Computed values

- wurtzite gallium(III) nitride (P6₃mc, hexagonal), Mn_Ga-Mg_Ga complex, charge +1, spin 1, about Cs symmetry, nucleus: Ga with 4 N at 1.89 to 2.06 Å, 3.24 Å from the atom with the most spin, mean of 2 alike: r2SCAN on HSE06 geometries (remark: the isotropic part lacks core polarization; in a test radical the isotropic part was over 25% off the all-electron value) Fermi contact term for ⁶⁹Ga 25.9 MHz, dipolar hyperfine coupling T(⁶⁹Ga) (A∥ = A_iso + 2T) 1.93 MHz